Simulation summary

crystal & symmetry & system & theory & remark & work function [eV] & lab value \\
\hline
V3Si4As2 & C222 & (001) surface, 12.9 Å film & DFT (PBEsol) & - & 4.36 & - \\
GeGa$_2$Te$_4$ & No. 160 & two-dimensional (2D) nanosheet, 1 layer thick & rVV10 & doubtful & 4.91 & - \\
CrTiCN (110) surface & No. 123 & film thickness 8.3 Å & DFT (PBE) & doubtful & 3.52 & - \\
CoNi2Al3 & P4/mmm & (110) surface, 8.0 Å film & DFT (PBEsol) & - & 4.85 & - \\
WVS4 & C2/m & sheet, 4 layers & PBE+D3(BJ) & - & 5.89 & - \\
RuNiSi (10$\bar{1}$0) surface & No. 189 & film thickness 5.8 Å & r2SCAN meta-GGA & - & 5.03 & - \\
TiW$_2$ (001) surface & No. 12 & film thickness 9.0 Å & r2SCAN+SOC & - & 3.26 & - \\
nickel trialuminide (NiAl$_3$) & No. 11 & (010) face, film thickness 8.6 Å & DFT (PBEsol) & - & 4.28 & - \\
bcc iron (111) surface & No. 229 & film thickness 4.9 Å & DFT-LDA & - & 3.86 & work function = 4.3 eV (single crystal, (111) face) \\
HfTiSe$_2$Te$_2$ & No. 6 & two-dimensional (2D) nanosheet, 2-layer & r2SCAN+rVV10 & doubtful & 5.05 & - \\
W2MoSi6 & Immm & (001) surface, 4.8 Å film & DFT (PBE) & - & 5.00 & - \\
Ta$_3$CN$_2$ (010) surface & No. 38 & film thickness 18.3 Å & DFT-LDA & - & 4.49 & - \\
NiCu & - & (101) slab, film thickness ~8 Å, {111}-oriented with respect to the parent cubic axes, Ru in place of the outermost Cu & RPBE & - & 5.17 & - \\
Au3Cu & Pm-3m & (111) surface, 4.6 Å film & DFT (PBEsol) & doubtful: the k-mesh, or the interpolation on it, may be too coarse & 5.25 & - \\
silicon carbide (SiC) & No. 156 & (11$\bar{2}$0) face, film thickness 7.7 Å & DFT (PBE) & - & 4.86 & SiC (phase not stated): work function = 4.4 eV \\
Cu$_2$MnSn (100) surface & No. 40 & film thickness 8.5 Å & DFT (PBE) & not the ground state & 4.24 & - \\
Ti$_3$MoN$_2$ (100) surface & No. 44 & film thickness 8.2 Å & DFT-LDA & - & 3.86 & - \\
copper chromium disulfide (CuCrS$_2$) & No. 160 & (11$\bar{2}$0) face, film thickness 5.3 Å & DFT (PBE) & - & 5.03 & - \\
TaNbAsP (010) surface & No. 44 & film thickness 6.8 Å & r2SCAN meta-GGA & - & 4.77 & - \\
W$_3$Mo$_2$ & - & (100) slab, film thickness ~13 Å, {211}-oriented with respect to the parent cubic axes, Nb in place of the outermost W & r2SCAN+rVV10 & - & 3.73 & - \\
aluminum (Al) & No. 225 & (001) face, film thickness 22.1 Å & DFT (PBEsol) & - & 4.30 & work function = 4.41 eV (fcc, (001) face) \\
Ta$_2$WSi$_6$ (001) surface & No. 21 & film thickness 13.0 Å & DFT (PBEsol) & - & 4.07 & - \\
NbSSe & No. 156 & two-dimensional (2D) nanosheet, 3-layer & DFT (PBE) & doubtful & 4.91 & - \\
PbBi (110) surface & No. 123 & film thickness 10.0 Å & DFT (PBE) & - & 3.67 & - \\